First-principles data

Q: What does r2SCAN+rVV10 give for CdSbP (space group C2, No. 5)?
A: The ρ is 5.59 g/cm^3, the E_compound − E_competing phases is 64 meV per atom and the atomization energy per atom is 2.61 eV per atom.

Task: estimate the r2SCAN meta-GGA result for Fe3Co7 (space group C2/m, No. 12).
Answer: cell volume per atom 11.2 Å³ per atom

Q: What does HSE06 hybrid DFT give for Ba2Hf7O16 (space group R-3)?
A: The net magnetic moment μ is 0.00 μB/atom.

Task: estimate the Boltzmann equation in r2SCAN result for Cs2Zn3S4 (space group Ibam, No. 72).
Answer: ratio of coherence conductivity κ_c to total lattice thermal conductivity κ_L at 300 K (BTE with the r2SCAN functional) 10.23 %, highest-to-lowest directional ratio of lattice thermal conductivity κ_l at 300 K obtained by solving the BTE with r2SCAN force constants 1.79, 300 K lattice thermal conductivity (LTC) in the lowest-κ direction from r2SCAN Boltzmann transport calculations 1.08 W/(m·K), average phonon linewidth-to-frequency ratio at 300 K from the Boltzmann transport equation with r2SCAN 2.87 %, directionally averaged lattice thermal conductivity κ_L at 300 K from the r2SCAN phonon BTE 1.57 W/(m·K) and r²SCAN κ_l,avg at T = 300 K and grain size d = 20 nm 0.867 W/(m·K)

Task: estimate the HSE06 hybrid DFT result for Sr2Hf7O16 (space group R-3, No. 148).
Answer: calculated minimum vertical gap between the valence and conduction bands 6.35 eV and bandgap calculated with spin–orbit coupling (SOC) 6.16 eV

Q: What does a calculation of effective masses (r2SCAN on HSE06's structure, without spin-orbit coupling) give for GaAlO3 (space group Pna21, No. 33)?
A: The energy separation between the CBM and the opposite-spin conduction band edge is 0.00 eV, the energy of the next band above the CBM at the same k-point, relative to the CBM is 2.40 eV, the smallest separation ΔE_min to the next band for near-edge hole states is 0.00 eV, the minimum eigenvalue of the hole effective-mass tensor is 7.54 m0, the largest principal effective mass of holes is 23.5 m0 and the energy separation between the VBM and the opposite-spin valence band edge is 0.00 eV.

Q: What does r2SCAN+rVV10 give for bcc vanadium metal?
A: The net magnetic moment μ is 0.00 μB/atom.

Q: What does r2SCAN+rVV10 give for a (10-11)-oriented surface of Y2CTe (space group P63/mmc, No. 194)?
A: The specific surface energy is 1.18 J m⁻².

Task: estimate the r2SCAN meta-GGA result for CdBeS2 (space group I-42d, No. 122).
Answer: ε_∞ 5.37, frequency of the lowest Γ-point optical mode 77 cm-1, highest Γ-point phonon frequency including LO–TO splitting 575 cm-1 and mean wavenumber of the polar vibrational modes 200 cm-1

Q: What does Boltzmann equation in the hybrid HSE06, with Ge's mass set to 118.7 give for PtGeTe (space group P213, No. 198) (temperature: 300, mass of: Ge, mass: 118.7)?
A: The direction-averaged lattice thermal conductivity κ_lat at 300 K from the HSE06 phonon BTE with one element's atomic mass altered is 15.53 W/(m·K), the κ_L along the highest-κ_L direction with one element's mass modified (BTE, HSE06, 300 K) is 15.53 W/(m·K), the smallest eigenvalue of κ_lat (HSE06, phonon BTE, T = 300 K, one element's mass altered) is 15.53 W/(m·K), the ratio of maximum to minimum directional lattice thermal conductivity at 300 K from the Boltzmann transport equation with HSE06 and a modified atomic mass for one element is 1.00, the directionally averaged lattice thermal conductivity of the isotopically pure crystal at 300 K from the Boltzmann transport equation using HSE06, with an altered atomic mass for one element is 16.33 W/(m·K) and the mean frequency-normalised phonon broadening at 300 K from HSE06 Boltzmann transport with one element's atomic mass artificially changed is 0.24 %.

Q: What does r2SCAN+rVV10 give for ordered Mg0.25Zn0.75O (space group Cm, No. 8)?
A: The max. principal κ_L (300 K, BTE, r2SCAN) is 31.41 W/(m·K).

Q: What does Meep, on r2SCAN+rVV10 give for In5Bi2Te (space group I4/mcm, No. 140)?
A: The ER of the wire-grid polarizer (WGP) at 193 nm is 4.1 dB and the WGP transmittance at 193 nm is 27 %.